Computed values

1. RuF5* + Zn* → RuF4* + ZnF* on Ru(0001) (15.7 Zn/nm² precoverage), surface cell area 1.02 nm²: harmonic transition-state theory on RPBE//rev-vdW-DF2 (remark: an adsorbed state may be short-lived; it may split as it lands; the barrier may be too low, as DFT didn't follow the whole path; no saddle, as the path falls straight to the products; may be too fast, as any rise to the separated fragments isn't counted) log10 of the forward rate constant in s⁻¹ at 200 °C, per site at unit coverages 9.1, log10 of the forward rate constant in s⁻¹ at 300 °C, per site at unit coverages 9.7, log10 of the forward rate constant in s⁻¹ at 400 °C, per site at unit coverages 10.0
2. monoclinic HfO2 (space group P21/c), F on O's site next to La on Hf's site, charge 0, on the O site with 3 Hf at 2.04 to 2.14 Å, atom: O with 2 Hf at 1.98 to 2.09 Å and 1 La at 2.24 Å, 2.2 Å from the defect: PBEsol ΔSCF on r2SCAN geometries (remark: such values missed their lab check) O 1s binding energy shift with respect to the corresponding site in the pristine bulk -0.37 eV, O 1s BE shift referenced to the mean over O sites in the pristine host -0.61 eV